Within RPBE//r²SCAN+rVV10, the reaction CoCp(CO)2 → Co(C5H5)(CO)* + CO* (dissociative adsorption) on clean niobium (110) surface (1.23 nm² surface cell) (remark: not checked against measurements) is found to have an adsorption energy before reaction (negative if bound) of -3.18 eV, a reaction energy (from the separated reactants to the product) of -3.07 eV and a reaction energy (from the separated reactants to the product, at the best site found) of -3.38 eV.

An O atom (bonded to 1 Ga and 2 Zn at 1.86 to 2.00 Å) in amorphous GaZnO_x (Ga/Zn = 1/2) (no defects, quench #6) was studied in LAK on r²SCAN geometries (remark: such values missed their lab check; a learned potential made the glass), where its quadrupole coupling C_Q of ¹⁷O equals 4.64 MHz.

Within rev-vdW-DF2, a single Nb adatom on monolayer WS2 (remark: the same calculation in r2SCAN+rVV10 missed its lab check on metal adatoms; a closer site of lower spin may have been missed; the adatom is metastable, as it's lower once it enters or rearranges the surface) is found to have an adsorption energy from the free atom (negative if bound) of -2.414 eV.

Within HSE06, interstitial-type C defect near the boundary of non-crystalline HfO$_2$ on non-crystalline InGaZn$_4$O$_7$ (4.3 Å into the amorphous HfO2 from interface 1, bonded to 3 O at charge +4, bonded to 1 Hf + 2 O at charge +2) (remark: one site in one model; a metastable level; includes a wider rearrangement of the stack; not converged with the cell's size; this method missed its lab check) is found to have a transition level above valence band of amorphous InGaZn4O7 (+3/+2) of 2.39 eV, a transition level below conduction band of amorphous InGaZn4O7 (+3/+2) of 0.08 eV, a transition level above valence band of amorphous HfO2 (+3/+2) of 2.22 eV and a transition level below conduction band of amorphous HfO2 (+3/+2) of 3.33 eV.

Within DD-r²SCAN + one-dimensional multiphonon theory with HSE06 coupling, Os replacing Ti in tetragonal SrTiO$_3$ (I4/mcm, #140) (overall spin moment 2 μB when the defect charge is +2, 3 μB when it is +1) (remark: the carrier changes its orbital on the way; depends on the cell's size; may include a distortion of the host itself; from an extrapolated curve; such values missed their lab check badly, and real capture can be far faster) is found to have a direct multiphonon capture cross-section at 300 K (hole capture at charge +1) of 5e-17 cm².

Within RPBE, an ordered alloy formed by replacing 1 out of every 16 W atoms with Pb in W (Im$\bar{3}$m, #229) (charge-neutral W$_{15}$Pb cell with Pm-3m symmetry, uniaxial tensile loading along [100], all other stress components relaxed to zero) is found to have a true tensile stress (at 1% tensile strain) of 2.97 GPa, a true tensile stress (at 2.5% tensile strain) of 7.01 GPa, a true tensile stress (at 5% tensile strain) of 12.5 GPa, a true tensile stress (at 7.5% tensile strain) of 16.3 GPa, a true tensile stress (at 10% tensile strain) of 18.3 GPa and a true tensile stress (at 12.5% tensile strain) of 18.7 GPa.

Bi replacing Cd in Mg$_3$CdTe$_4$ (P$\bar{4}$3m, #215) (atomically ordered alloy) was studied in G0W0@r²SCAN + r²SCAN+rVV10 relaxation energies (remark: spin-orbit coupling matters here, and is left out; the host's gap may be too narrow; not converged with the cell's size; not checked against measurements), where its transition level above valence band (+1/0) equals 2.18 eV and its transition level above valence band (0/-1) equals 2.58 eV.

An In atom (neighbours O at 2.04, 2.06, 2.09 and 2.28 Å; nearest metal Zn at 3.19 Å; 1.94 Å from the defect) at an O vacancy with one H 2.3 Å away (charge 0; as H on metal; the missing O was bonded to 3 In; the metals nearest to the vacant site are In at 1.9 Å, In at 2.1 Å, In at 2.2 Å, In at 2.9 Å and In at 3.3 Å) in amorphous InZnO_x (In/Zn = 5/1) was studied in r2SCAN (remark: a learned potential made the glass; it may ionize in a larger cell; this form is never the stable one in HSE06), where its net s spin on the atom (in its PAW sphere) equals 0.040 electrons, its net p spin on the atom (in its PAW sphere) equals 0.034 electrons and its net d spin on the atom (in its PAW sphere) equals 0.010 electrons.

A pair made of Ba replacing Hf and C replacing O in baddeleyite-type HfO$_2$ (charge +1, spin 1/2, on the O site with 3 Hf at a mean 2.08 Å, about C1 symmetry, nucleus: O with 1 C at 1.40 Å and 3 Hf at 2.23 to 2.40 Å, 1.4 Å from the atom with the most spin) was studied in DD-PBE0 on HSE06 geometries (remark: this charge is never the stable one), where its isotropic ¹⁷O hyperfine coupling a equals -17.1 MHz, its axial ¹⁷O hyperfine coupling b (A∥ = a + 2b) equals -17.9 MHz, its quadrupole coupling eQVzz/h of ¹⁷O equals -6.71 MHz and its net spin on the atom (in its Voronoi cell) equals 0.101 electrons.

Within r²SCAN+rVV10, CO adsorbed on fluorinated α-Al2O3(1-102), with 8.2 terminal F and 8.2 bridging F per nm² (coverage 0.82 per nm², intact) (remark: the surface is metastable, as it has a lower form) is found to have a net Bader charge on the adsorbate of 0.02 e and a vacuum level shift on adsorption of -0.11 eV.

Within ωB97M-V/C-PCM//B3LYP-D4, aqueous-phase scission of the tantalum–oxygen bond in TaO(OH)$_2$-OTaO(OH)$_2$ (a molecular model for Ta$_2$O$_5$) by the HF$_2$⁻ ion (6 added explicit waters, c(etchant) = 1 mol/L, via initial addition of the new group to the metal) (remark: this method missed its lab check; the change with temperature is unreliable; rough, as its top isn't a saddle; the metal has fewer neighbors than in many solids, so may react far more easily than its film; the metal may hold too few waters; ωB97M-V's barriers on metals are below measured ones; forms with a further bridge, which can be much lower, were left out) is found to have a log10 of the Eyring rate per bond in s⁻¹ (80 °C, 1 mol/L of etchant) of -0.6.

the reaction Rh(Me-amd)(CO)2* → Rh(CH3NC(CH3)NCH2)(CO)2* + H* on Rh(111) precovered with 1.9 Me-amd per nm² (1.57 nm² cell, Me-amd: N,N'-dimethylacetamidinate) was studied in RPBE//rev-vdW-DF2 (remark: it binds differently on the clean surface), where its energy of the transition state less that on the clean surface, both relative to the gas equals 1.76 eV.

ZrO$_2$ (polar orthorhombic, No. 29) doped with Mg and Ta on 3.12% and 6.25% of the cation sites respectively (σ = 0, Zr$_{29}$Ta$_2$MgO$_{64}$ SQS (one configuration), homogeneous P reversal through Pbcm, O anions traversing the metal planes) was studied in r²SCAN+rVV10 (remark: not checked against measurements), where its switching barrier equals 128.1 meV per formula unit, its energy of the reversed state relative to the start, with the dopants left in place equals -1.1 meV per formula unit and its spontaneous polarization (half the charge switched along c) equals 67.5 μC/cm².

Within DD-RSH-CAM, Cd replacing Li in trigonal LiNbO$_3$ (remark: this method missed its lab check on levels) is found to have a zero phonon line (hole capture at charge 0) of 5.34 eV, a relaxation energy (hole capture at charge 0) of 0.99 eV, a mean phonon energy (hole capture at charge 0) of 88 meV, a lower bound on the Huang Rhys factor (hole capture at charge 0) of 11.2, a classical barrier to nonradiative capture (hole capture at charge 0) of 4.80 eV and an emission peak if radiative (hole capture at charge 0) of 4.35 eV.

Within LDA, monolayer In$_2$S$_3$ in the α-In$_2$Se$_3$ structure (in a form with sixfold metals and the middle anion off-centre, on its own relaxed lattice) (remark: not checked against measurements) is found to have an energy relative to the polar form of -74.68 meV per 5-atom cell.

Lithium impurity atoms dissolved in MoP (P$\bar{6}$m2, #187) (chemical potentials bounded by the elemental phases or spontaneous vacancy formation, competing compounds not considered) was studied in PBEsol on r²SCAN geometries (remark: not checked against measurements), where its equilibrium activation energy of diffusion as an interstitial, from its most stable site (Mo-rich) equals 2.81 eV and its equilibrium activation energy of diffusion as an interstitial, from its most stable site (P-rich) equals 4.34 eV.

Within r2SCAN, a Zn atom (bonded to 5 O; 3.35 Å from the defect) at an O vacancy with one H 2.2 Å away (charge -1; as H on metal; the missing O was bonded to 2 In and 1 Ga; the metals nearest to the vacant site are In at 1.4 Å, In at 1.9 Å, Ga at 2.9 Å, Zn at 3.0 Å and Ga at 3.1 Å) in low-density amorphous structure of InGaZnO$_4$ at 5.53 grams per cubic centimetre (remark: not checked against measurements; a learned potential made the glass; it may ionize in a larger cell; metals trap two of the electrons, and in HSE06 such forms are almost never as stable as charge +1; without the cell's charged background, about 0.2 eV higher per unit of positive charge; with the core hole its sign may differ) is found to have an initial-state Zn 1s binding-energy shift (relative to its element's mean in the defect-free film) of -0.31 eV and an initial-state Zn 1s binding-energy shift (relative to the same atom without the defect) of -0.25 eV.

Within LDA, Zn,O-codoped wurtzite Al$_{0.67}$Sc$_{0.33}$N with 2.08% of the cation sites occupied by Zn and 2.08% of the anion sites by O (stress-free, single Al$_{31}$Sc$_{16}$ZnN$_{47}$O special quasirandom structure, collective polarization reversal through the hexagonal-BN-like intermediate) (remark: the same calculation in r2SCAN+rVV10 missed its lab check; real films switch at far lower fields) is found to have an intrinsic coercive field from the path's steepest slope (forward) of 7.7 MV/cm and an intrinsic coercive field from the path's steepest slope (backward) of 7.3 MV/cm.

Within rev-vdW-DF2, the reaction CO* → C* + O* on Si-terminated NbSi2(10-12) precovered with 11.7 O per nm² (surface cell area 1.53 nm²) (remark: this method missed its lab check on clean surfaces' barriers; the layer has a lower arrangement that the search missed; the surface itself rearranges; may include a further rebuilding of the surface) is found to have an energy of the transition state less that on the clean surface, both relative to the gas of -0.61 eV.

An O atom (bonded to 2 In and 2 Ga; to 2 In and 1 Ga without the defect; 3.15 Å from the defect) at an O vacancy holding one H (charge -1; as H on metal; the missing O was bonded to 2 In, 1 Ga and 1 Zn; nearest metals Ga at 2.1 Å, In at 2.1 Å, Zn at 2.5 Å, In at 2.5 Å and In at 3.6 Å) in amorphous 3:2:1 indium-gallium-zinc oxide was studied in LAK on r²SCAN geometries (remark: such values missed their lab check; a learned potential made the glass; metals trap two of the electrons, and in HSE06 such forms are almost never as stable as charge +1; includes a lasting rearrangement of the glass), where its quadrupole coupling C_Q of ¹⁷O equals 2.95 MHz.

the step Ir(cyclo-CCH$_2$CH$_2$CHCHCH$_2$CH$_2$CH)* → Ir* + cyclo-CCH$_2$CH$_2$CHCHCH$_2$CH$_2$CH* on Ir(111) + 3.9 N/nm² (surface cell area 1.03 nm²) was studied in optB88-vdW//rev-vdW-DF2 (remark: the same calculation in rev-vdW-DF2 missed its lab check on clean surfaces' barriers; the layer rearranges into a higher form than its reference, and a lower one may exist; a lower path may have been missed; DFT didn't follow the whole path; the saddle is mainly another motion than the bond's breaking), where its reverse activation barrier from the separately adsorbed products equals 1.42 eV.

Ni replacing Si in Si$_2$N$_2$O (Cmc2$_1$, #36) (charge -1, spin 3/2, about C1 symmetry, nucleus: Si with 1 O at 1.63 Å and 3 N at 1.69 to 1.73 Å, 3.05 Å from the atom with the most spin) was studied in HSE06, where its net spin on the atom (in its Voronoi cell) equals 0.010 electrons, its net p spin on the atom (in its PAW sphere) equals 0.001 electrons and its net d spin on the atom (in its PAW sphere) equals 0.005 electrons.

The band of the Hf-N stretch of NH2 bonded to Hf (mixed with the motion of the slab's own bonds; the higher in wavenumber of 2 such; one mode per cell) at the reacting site before the step N-HfCl(NH2)2* + NH3 → N-Hf(NH2)3* + HCl (earlier: HfCl4 binds at N-H and loses Cl as HCl, then NH3 replaces the grafted group's Cl with NH2, releasing HCl (twice)) on β-Si3N4(0001) with 6.0 NH2 and 6.0 NH per nm² (1.5 nm² cell) was studied in rev-vdW-DF2 (remark: such values missed their lab check in r2SCAN+rVV10; less sure, as it couples to atoms that were held), where its harmonic wavenumber equals 534 cm-1.

Hf$_{0.5}$Zr$_{0.5}$O$_2$ (polar orthorhombic, No. 29) doped with Ga and P on 3.12% and 3.12% of the cation sites respectively (no applied stress, random alloy modelled by one Hf$_{15}$Zr$_{15}$GaPO$_{64}$ SQS, single-domain, axis convention: 1 the longest axis, 3 parallel to P on the fluorite-referenced branch) was studied in r²SCAN+rVV10 (remark: not checked against measurements), where its piezoelectric constant e33 equals -1.54 C/m², its piezoelectric constant e31 equals -2.08 C/m², its piezoelectric constant e32 equals -1.85 C/m², its piezoelectric constant e15 equals -0.25 C/m² and its piezoelectric constant e24 equals 0.71 C/m².